DFT results

ordered Hf<sub>0.5</sub>Zr<sub>0.5</sub>Cu in #99; rev-vdW-DF2; formation energy per atom -0.18 eV per atom
LuAsS2 in Cm; r2SCAN; formation energy per atom -1.45 eV per atom